[r²SCAN+rVV10] orthorhombic ZrSbAs (Cmcm, orthorhombic): formation energy per atom = -0.59 eV/atom
[DFT-r2SCAN] orthorhombic dicalcium stannide: net spin moment = 0.00 μ_B/atom
[DD-r²SCANH with spin-orbit coupling] Ca5Zr3Ge6SiTeO28 (P1): excess of the smallest direct bandgap over the fundamental bandgap at the DD-r2SCANH level = 0.18 eV
[r²SCAN+U] Y3MnO6 (P-1): volume per atom = 13.7 Å^3/atom
[DFT-r2SCAN] NiIr (R-3m) (remark: the magnetic order is undecided): net spin moment = 0.64 μ_B/atom
[DFT-r2SCAN] monoclinic In2B (C2/m, monoclinic): calculated band gap = 0.00 eV
[DFT-r2SCAN] Be2AlO2N (R3m): ρ = 3.40 g/cm³, formation energy with respect to competing phases = 92 meV atom⁻¹, cohesive energy = 6.05 eV/atom
[DFT-r2SCAN] monoclinic Y2ZnRuO6 (P21/m, monoclinic): formation energy per atom = -2.58 eV/atom
[G0W0 from r²SCAN] ferberite (ferrous tungstate) (P2/c, monoclinic), start: r²SCAN: r2SCAN+G0W0 band gap = 1.15 eV, minimum direct quasiparticle gap within a single spin channel (G_0W_0, r²SCAN starting point) = 1.17 eV, exchange splitting of the conduction band minimum from G0W0 on top of r2SCAN = 0.00 eV, spin splitting ΔE_VBM (G₀W₀/r²SCAN) = 0.00 eV
[r²SCAN+rVV10] rhombohedral silver antimony diselenide (R-3m, rhombohedral): B_0 = 69 GPa
[r²SCAN+U+rVV10] monoclinic TiAsO3 (C2, monoclinic): volume per atom = 13.5 Å^3/atom
[DFT-r2SCAN] hexagonal Ta3O4N (P-6c2, hexagonal): ρ = 10.85 g/cm³, formation energy with respect to competing phases = 50 meV atom⁻¹, cohesive energy = 7.47 eV/atom, electronic DOS g(E_F) = 0.01 per eV per atom